Crystal; Symmetry; Case; Theory; Remark; Result
Hf2VTe6; #12; -; r²SCAN+D3(BJ); -; volume 29.8 Å³ per atom
D022 NbAl3; -; Na atom occupying an Al lattice site (site 2 of 2), 2.08% Na doping; HSE06; -; density of states within about 0.4 eV of the Fermi level 0.189 states/eV per atom
Zr6Mn7; #166; -; MACE-MPA-0 (machine-learned potential); -; volume 16.4 Å³ per atom
Pd2Cu2Sn; #12; -; r²SCAN+SOC; doubtful: it includes the strain energy of another functional's geometry; formation energy -0.24 eV per atom
Ta2Se; P4/nmm; Ge substituting for Ta (13-fold site), 25% Ge; SCAN+rVV10; -; density of states within about 0.4 eV of the Fermi level 0.494 states/eV per atom
Y2Pt3AgGe4; #115; neutral missing Pt atom (4-fold site), simulation box of 30 atoms; PBEsol; -; density of states within about 0.4 eV of the Fermi level 0.417 states/eV per atom
ZrFeRhGa; #216; neutral antisite Zr on the Ga sublattice, simulation box of 32 atoms; LDA; -; density of states within about 0.4 eV of the Fermi level 0.483 states/eV per atom
Pd9NiSn2; #123; Pb atom occupying a Sn lattice site, 1 in every 4 substituted; HSE06; doubtful: it includes the strain energy of another functional's geometry; substitution energy -1.23 eV